First-principles data

We ran ωB97M-V/SMD//B3LYP-D4 on the aqueous cleavage of the Si-N bond of Si(NH2)2F-NHSiH3 (a cluster model of silicon nitride) by OH⁻ (3 further explicit waters, etchant at 1 mol/L, associative path) (remark: this method missed its lab check) and found that its G_rel of the reactant complex (RC) at 25 °C, with the infinitely separated reactants set to zero is 30.7 kJ mol⁻¹, its ΔG‡(TS1) vs. separated reactants (Si–O formation, 25 °C) is 51.5 kJ mol⁻¹, its relative free energy ΔG of the adduct IM1 at 25 °C (separated reactants taken as zero) is -5.4 kJ mol⁻¹, its ΔG(separated reactants → TS2) at 25 °C (H transfer) is 31.1 kJ mol⁻¹, its relative free energy at 25 °C of the adduct formed as the second intermediate, with the sum of the isolated reactants set to zero is 25.2 kJ mol⁻¹ and its Gibbs energy ΔG at 25 °C of transition state 3 (silicon–nitrogen bond cleavage accompanied by hydrogen transfer) referenced to infinitely separated reactants is 25.6 kJ mol⁻¹. When Mo(CO)6 adsorbed on a full inhibitor layer of ethanol (bound by EtOH → C2H5O* + ½ H2; 5.9 per nm²) on Mo(110) (clean surface) (simulation cell cross-section 1.54 nm²) is calculated with rev-vdW-DF2//r²SCAN+rVV10 (remark: not checked against measurements), the molecular E_ads, negative for exothermic adsorption is -0.37 eV.